Calculated properties

| Compound | Space group | Case | Theory | Remark | Result |
|---|---|---|---|---|---|
| CH3C(O)NCH2 adsorbed on the Ru(10-15) surface | - | - | detailed balance with unit sticking on rev-vdW-DF2 | this method missed its lab check on binding energies | log10 of the desorption rate constant in s⁻¹ (200 °C) -15.3; log10 of the desorption rate constant in s⁻¹ (300 °C) -9.5; log10 of the desorption rate constant in s⁻¹ (400 °C) -5.4 |
| B(OEt)3 adsorbed on hydroxylated α-Al2O3(0001), with 15.3 bridging OH per nm² | - | coverage 0.73 per nm², intact | ωB97M-V//r²SCAN+rVV10 | not checked against measurements | adsorption energy (negative if bound) -1.09 eV |
| zinc telluride (ZnTe) | F-43m, #216 | shifted (110) APB, after sliding sideways from the ideal structure, repeated every 30 Å | DFT-r2SCAN | not checked against measurements | theoretical band gap without the fault 1.797 eV |
| amorphous-phase InGaZnO4 | - | O atom (neighbours Ga at 1.89 Å (which has 4 O), Zn at 1.95 Å (4 O), In at 2.30 Å (6 O), In at 2.50 Å (5 O); 3.98 Å from the defect) at an O vacancy (charge +2; the missing O was bonded to 3 In and 1 Zn; nearest metals In at 2.1 Å, Zn at 2.2 Å, In at 2.4 Å, In at 2.9 Å and Ga at 3.0 Å) | LAK ΔSCF on r²SCAN geometries | not checked against measurements; a learned potential made the glass; without the cell's charged background, about 0.2 eV higher per unit of positive charge | core-level O 1s binding-energy shift (relative to its element's mean in the defect-free film) 0.25 eV |
| tantalum hemicarbide (Ta2C) | P-3m1, #164 | Ru_{Ta} center | optB86b-vdW on r²SCAN geometries | not checked against measurements | solution energy (against bulk Ru and bulk Ta) 1.63 eV |
| Ag_Sn in free-standing monolayer SnO | - | - | DFT-HSE06 | - | most stable charge with Fermi level in mid gap -1 e; highest stable charge 1 e; lowest stable charge -1 e |
| dimer-reconstructed Si(100)-(2×1) surface with each dimer atom capped by one H | - | etch step (*Ge)2(*GeH)SiF + HF(g) + H2O(g) → (*Ge)(*GeH)SiF2 + *GeH + H2O(g) (HF breaking the Si-Ge back bond, with H2O as the proton's relay; Ge in place of three of the site's Si neighbours), 1.18 nm² cell | ωB97M-V//r²SCAN+rVV10 | r2SCAN+rVV10 missed its lab check on barriers; a higher saddle may lie on the way; the saddle covers only a later part of the step; the saddle covers only part of the step | reverse barrier (from the adsorbed products) 1.51 eV |
| densified non-crystalline SiO2 | - | one CH4 molecule, at one cell's bottleneck, in a ring of 7 Si and 7 O atoms, centred 1.84 Å from the nearest atom of the undisturbed glass, closest contact H to O 1.82 Å | r²SCAN on r²SCAN+rVV10 geometries | not checked against measurements; the glass is a bond-switching model | barrier to permeation (highest point of the easiest path through the glass, relative to the free gas) 3.25 eV; barrier to diffusion (highest point of the easiest path through the glass, relative to the lowest site) 2.89 eV |
| Ca-alloyed SrZrO3 perovskite with 2 Ca on the Sr sublattice per 8 formula units | - | one quasi-random cell, stress-free, space group P21/m, pseudocubic axes a ≤ b ≤ c | DFT-PBEsol | the same calculation in PBEsol on the r2SCAN+rVV10 structure missed its lab check | optical permittivity along a 4.65; optical permittivity along b 4.67; optical permittivity along c 4.71 |
| wurtzite gallium(III) nitride | P63mc, #186 | Cu_{Ga} center, net spin 1 μB at charge -1 and 0 μB at charge -2 | DFT-r2SCAN | - | mass-weighted displacement ΔQ between the charge states (-1/-2) 1.09 amu^½ Å; largest displacement of an atom between the charge states (-1/-2) 0.12 Å |
| Al monomer on bare TiN(100) | - | - | rev-vdW-DF2 | the same calculation in r2SCAN+rVV10 missed its lab check on metal adatoms | adsorption energy from the free atom (negative if bound) -2.610 eV |
| free-standing (112) slab of tetragonal (P42/nmc) Hf0.5Zr0.5O2 with 8 cation layers | - | indexed on a 3.6 × 3.6 × 5.2 Å cell, Hf and Zr in alternate planes, with 3 NH3 taken up on each face per 37 Å² cell | LDA on r²SCAN+rVV10 geometries | not checked against measurements | energy of the crystal that it was cut from relative to the bulk monoclinic (P21/c) phase 84.7 meV per cation |
| amorphous TiO2 with 4.1 OH per nm² | - | reaction HfCp2Me2 → Hf(C5H5)2Me* + Me* (HfCp2Me2 = bis(cyclopentadienyl)dimethylhafnium), 1.46 nm² cell, gas at 10 Pa | transition-state theory on r²SCAN+rVV10 | this method missed its lab check on sticking probabilities; a lower path may exist; one patch of a glass that a learned potential made; the product can fall back, so it assumes a further step that takes 1 s; with estimated vibrations | log10 of the net rate per site in s⁻¹, ignoring competing reactions (150 °C) 0.1; log10 of the net rate per site in s⁻¹, ignoring competing reactions (250 °C) -3.0; log10 of the net rate per site in s⁻¹, ignoring competing reactions (350 °C) -5.1; log10 of the net rate per site in s⁻¹, ignoring competing reactions (450 °C) -6.6 |
| gaseous HfCp2H | - | name: bis(cyclopentadienyl)hydridohafnium | binary-encounter-Bethe (BEB) theory on Hartree-Fock orbitals with an ωB97M-V threshold | not checked against measurements; Hartree-Fock's electronic state may differ from DFT's | peak total electron-impact ionization cross section 26.9 Å²; electron energy at the peak of the ionization cross section 70 eV |
| Si dangling bond (backed by one Ge, one O and one Si) near the interface of HfO2/SiO2 on Si0.75Ge0.25(001) strained to Si | - | 0.6 Å into the Si0.75Ge0.25 from interface 1, the upper (001) face of Si0.75Ge0.25 against SiO2, total charge 0, reaction: Si• + H2S → Si-SH + H | RPBE | one path at one site in one model; the released atom ends up bonded, not free; more than one step, with one saddle converged; not checked against measurements | forward barrier 0.16 eV; reverse barrier 0.26 eV |
| reaction of H2O with GeF2(GeH3)2 in water to give GeH4 and GeF2(OH)(GeH3) | - | undissociated molecules at 1 mol/L in pure water, no explicit solvent | PBE0-D3(BJ)/SMD//B3LYP-D4 | checked against only a few measurements | Gibbs energy of reaction at 25 °C -12.7 kJ/mol |
| dissociation step *CCCHCHCC → *CHCHCC + *C2 on the (111) facet of Mo | - | - | RPBE//rev-vdW-DF2 | - | activation barrier from the adsorbed reactant 1.34 eV |
| gaseous SnFBr2⁻ | - | singlet, anion of: dibromofluorotin | ωB97X-D3(BJ) | - | harmonic wavenumber (mode 1 of 6 in ascending order) 66 cm-1; harmonic wavenumber (mode 2 of 6 in ascending order) 121 cm-1; harmonic wavenumber (mode 3 of 6 in ascending order) 134 cm-1; harmonic wavenumber (mode 4 of 6 in ascending order) 203 cm-1; harmonic wavenumber (mode 5 of 6 in ascending order) 216 cm-1; harmonic wavenumber (mode 6 of 6 in ascending order) 519 cm-1 |
| gaseous Bi(SH) | - | name: (sulfanyl)bismuth | B2GP-PLYP-D3(BJ)//ωB97X-D3(BJ) | the singlet is spin-contaminated, so the true gap is probably about twice this | electronic energy of the singlet relative to the triplet 0.25 eV |
| reaction AlH(N(CH3)2)2* → AlH(N(CH3)2)* + N(CH3)2* on Al-terminated Al3Ta(110) | - | - | RPBE//rev-vdW-DF2 | - | activation barrier from the adsorbed reactant 1.15 eV; energy of the transition state relative to the gas-phase reactant -0.56 eV |
| dinickel silicide (Ni2Si) | Pnma, #62 | Ni_{Si} center | DFT-r2SCAN | - | relaxation volume (144-site supercell) -0.6 Å³; Bader charge of the antisite Ni atom -0.03 e |
| coincidence interface of Cu(111) with C-terminated 3C-SiC(-1-1-1) | - | matched at 13:9 surface cells, rotated by 13.9°, SiC strained by -1.4% and -1.4% | DFT-PBEsol | the same calculation in r2SCAN missed its lab check; an idealized interface | work of adhesion 3.66 J/m² |
| In-Ga-Zn oxide (amorphous, 4:2:3 metal atomic ratio) | - | In atom (bonded to 6 O at 2.11 to 2.37 Å), defect-free, quenched sample 3 | DFT-r2SCAN | such values missed their lab check, which had only other elements; a learned potential made the glass | quadrupole coupling C_Q of ¹¹⁵In -160 MHz; field-gradient asymmetry η 0.64 |
| gaseous HCOOH⁺ | - | doublet, cation of: formic acid | ωB97X-D3(BJ) | - | Hirshfeld charge on the OH group 0.28 e; Hirshfeld charge on the CH group 0.56 e; Hirshfeld charge on the O atom that bears no H 0.16 e; Hirshfeld spin population on the OH group 0.05; Hirshfeld spin population on the CH group 0.10; Hirshfeld spin population on the O atom that bears no H 0.85 |
| gas-phase dissociative electron attachment e⁻ + InMe(tBu) → InMe + tBu⁻ | - | - | ωB97M-V//ωB97X-D3(BJ) | not checked against measurements | thermochemical threshold energy at 0 K 0.79 eV |
| the gas-phase dissociative ionization e⁻ + SeH(OEt) → Se(OEt)⁺ + H + 2 e⁻ | - | - | B2GP-PLYP-D3(BJ)//ωB97X-D3(BJ) | not checked against measurements | thermochemical threshold energy at 0 K 11.33 eV |
| beta-Ga2O3 | C2/m | interstitial N, net spin 1 μB at charge 0 and 0 μB at charge -1, in a metastable form at charge -1 | DD-r²SCAN | - | mass-weighted displacement ΔQ between the charge states (0/-1) 3.23 amu^½ Å; largest displacement of an atom between the charge states (0/-1) 0.41 Å |
| (001)-oriented polar orthorhombic Hf0.5Zr0.5O2 (space group Pca2_1) between short-circuited (110)-oriented rhodium electrodes | - | 8 cation planes thick, ordered alloy, fcc Rh strained to fit the film, abrupt single-domain model, polarization counted from cubic fluorite, at the interface that the polarization points away from | r²SCAN+rVV10 | not checked against measurements | areal density of contacts from the film's O to the electrode's Rh 10.1 per nm²; shortest length of contacts from the film's O to the electrode's Rh 1.95 Å; mean length of contacts from the film's O to the electrode's Rh 2.06 Å; areal density of contacts from the film's Zr to the electrode's Rh 10.1 per nm²; shortest length of contacts from the film's Zr to the electrode's Rh 2.99 Å; mean length of contacts from the film's Zr to the electrode's Rh 3.45 Å |
| NC(O)O adsorbed on the Cu(111) surface | - | - | rev-vdW-DF2 | - | shortest bond from adsorbate N to surface Cu 1.91 Å; shortest bond from adsorbate O to surface Cu 1.96 Å; N-C bond length within the adsorbate 1.44 Å; longest C-O bond length within the adsorbate 1.31 Å |
| a-HfO2 (6.7 OH/nm²) | - | reaction Ru(tmm)(CO)3 → Ru(tmm)(CO)2* + CO (Ru(tmm)(CO)3 = tricarbonyl(trimethylenemethane)ruthenium) at a full inhibitor layer of aniline (bound by aniline + OH* → C6H6N* + H2O; 4.2 per nm²), less one molecule per cell,, 1.19 nm² cell, gas at 10 Pa | transition-state theory on HSE06-D3(BJ)//r²SCAN+rVV10 | not checked against measurements; from a constrained structure, not a true saddle; one patch of a glass that a learned potential made; with estimated vibrations | Arrhenius activation energy of the reaction from the adsorbed state (250 °C) 2.47 eV; log10 of the rate constant of the reaction from the adsorbed state in s⁻¹ (250 °C) -10.6; log10 of the reaction probability per collision (250 °C) -24.1 |
| germanium-I | - | In_{Ge} center, charge -1 | DFT-r2SCAN | - | displacement of In from the lattice site 0.00 Å |
| Pca2_1 ZrO2 (100) slab in vacuum (6 cation layers) | - | polar axis c, at -3% biaxial strain, bare | r²SCAN+rVV10 | not checked against measurements; the k-mesh can miss a band edge | electron affinity (from the bulk band edge, mean of both faces) 3.63 eV |